formula; case; functional; remark; result
H-terminated Si(100)-(2×1), one H per dimer atom; "etch step (*Si)SiBr3 + Br(g) → *Si• + SiBr4(g) (Br• breaking the last Si-Si back bond; once the site has reacted with 2 HBr), 1.18 nm² cell"; rev-vdW-DF2//r²SCAN+rVV10; "not checked against measurements; without the halogen atom's spin-orbit coupling"; "adsorption energy of the reactant in the initial state, negative when bound -0.56 eV; reaction energy from the separated reactants to the separated products -1.53 eV"
NH2/NH-terminated β-Si3N4(0001) (6.0 NH2/nm², 6.0 NH/nm²); "etch step (*N)Si(OH)3 + H2O(g) → *NH + Si(OH)4(g) (H2O breaking the last Si-N back bond, with a neighbouring group of the surface as the proton's relay; once the site has reacted with 2 H2O), 1.50 nm² cell"; RPBE//r²SCAN+rVV10; not checked against measurements; "energy of adsorption before reaction (negative = favourable) -0.27 eV; reaction energy from separated reactants to separated products -0.89 eV; reaction energy from separated reactants to adsorbed products -1.06 eV; energy required to desorb the volatile reaction product 0.17 eV"
(100) surface of LiF; ligand transfer F* + AlCl2(CH3) → Cl* + AlFCl(CH3), which hands Cl to a top Li atom (originally bonded to 5 F), 1.18 nm² cell; ωB97M-V//r²SCAN+rVV10; not checked against measurements; "adsorption energy of the reactant in the initial state, negative when bound -1.61 eV; reaction energy from the separated reactants to the separated products 0.02 eV; reaction energy from the separated reactants to the adsorbed products, before desorption -1.59 eV; desorption energy of the gaseous reaction product 1.61 eV"
alpha-cristobalite SiO2 (101) surface, single silanol coverage 4.9 /nm²; "reaction O-Cu(hfac)* + N2H4 → O-Cu(NHNH2)* + Hhfac (co-reactant's ligand exchange; following O-H* + Cu(hfac)2 → O-Cu(hfac)* + Hhfac; the grafted Cu is bonded to one O of the surface), 1.63 nm² cell"; r²SCAN+rVV10; not checked against measurements; "ΔE_ads before reaction (negative if bound) -1.65 eV; reaction energy from separated reactants to separated products 0.36 eV; best-site reaction energy including product desorption, from separated reactants to separated products (best of the sites found) 0.27 eV; reaction energy from separated reactants to adsorbed products, before desorption -0.08 eV; energy cost of desorbing the gaseous product from the surface 0.44 eV"
bare InAs(110) surface; "reaction AsH2C(CH3)3(g) → AsHC(CH3)3* + H* (dissociative adsorption; AsHC(CH3)3 goes to the In atom and H to the As atom) at two bonded surface atoms (bare In and bare As), 1.57 nm² cell"; r²SCAN+rVV10; not checked against measurements; "ΔE_ads before reaction (negative if bound) -0.94 eV; reaction energy relative to the separated reactants -0.79 eV"
Si0.5Ge0.5(100) 2×1 with a single Cl bonded to each dimer atom; etch step Cl(g) → Cl (on its neighbour Si), with the surface's Ge-Si parted (the first reaction of Cl• near the Ge-Si dimer bond of (*Si)2(*SiCl)GeCl), near the site: one Si atom starts bonded to Cl at 2.04, Ge at 2.38, Ge at 2.39, Ge at 2.46 Å, 1.22 nm² cell; HSE06-D3(BJ)//r²SCAN+rVV10; "not checked against measurements; one random arrangement of the alloy; without the halogen atom's spin-orbit coupling"; adsorption energy of the reactant in the initial state, negative when bound -0.20 eV
fluorinated monoclinic ZrO2(-111), with 18.0 F per nm²; ligand transfer F* + Ga(CH3)3 → CH3* + GaF(CH3)2, which hands CH3 to a top Zr atom (originally bonded to 5 F and 3 O), 1.33 nm² cell; RPBE//r²SCAN+rVV10; "not checked against measurements; the starting site has a lower form; the surface is metastable, as it has a lower form"; "adsorption energy of the reactant in the initial state, negative when bound 0.27 eV; reaction energy from the separated reactants to the separated products 1.07 eV; reaction energy from the separated reactants to the adsorbed products, before desorption 0.57 eV; desorption energy of the gaseous reaction product 0.50 eV"
ScF3(100) slab at its fivefold-coordinated site; "ligand transfer F* + AlCl(CH3)2 → Cl* + AlF(CH3)2, which hands Cl to a top Sc atom (originally bonded to 5 F; already with 1 Cl in place of as many F), 1.62 nm² cell"; r²SCAN+rVV10; not checked against measurements; adsorption energy of the reactant in the initial state, negative when bound -2.24 eV
amorphous HfO2 with a surface OH concentration of 6.7 per nm²; "reaction O-Hf(C5H5)(NMe2)2* + H2O → O-Hf(C5H5)(NMe2)(OH)* + HNMe2 (co-reactant's ligand exchange; following O-H* + HfCp(NMe2)3 → O-Hf(C5H5)(NMe2)2* + HNMe2; the grafted Hf is bonded to one O and one OH of the surface), 1.19 nm² cell"; HSE06-D3(BJ)//r²SCAN+rVV10; "not checked against measurements; one patch of a glass that a learned potential made"; "ΔE_ads before reaction (negative if bound) -0.81 eV; reaction energy from separated reactants to separated products -0.86 eV; reaction energy from separated reactants to adsorbed products, before desorption -1.56 eV; energy cost of desorbing the gaseous product from the surface 0.70 eV"
otherwise pristine AlN(11-20) surface; "reaction H2(g) + C2H5* → H* + C2H6(g) (exchange with a surface group; the molecule's H atom bonds to the surface group's C atom, and the rest of the molecule stays on the surface) at a surface Al atom, a neighbouring N bears H, 1.07 nm² cell"; HSE06-D3(BJ)//r²SCAN+rVV10; not checked against measurements; "pre-reaction adsorption energy (negative = energetically favorable) -0.25 eV; reaction energy from separated reactants to separated products -0.20 eV"
H-capped 4H-SiC(000-1); "reaction CH4(g) + H* → CH3* + H2(g) (exchange with a surface group; the two bonds swap partners) at a surface C atom, 0.98 nm² cell"; rev-vdW-DF2//r²SCAN+rVV10; not checked against measurements; "pre-reaction adsorption energy (negative = energetically favorable) -0.12 eV; reaction energy from separated reactants to separated products 0.67 eV; reaction energy from isolated reactants to adsorbed products (before desorption) 0.62 eV; ΔE for desorption of the volatile product 0.05 eV"
bare Ag(111) surface; reaction H2 → H* + H* (dissociative adsorption), 1.15 nm² cell; r²SCAN+rVV10; not checked against measurements; "ΔE_ads before reaction (negative if bound) -0.04 eV; reaction energy relative to the separated reactants 0.53 eV; energy of the product at the best site found, relative to the separated reactants 0.18 eV"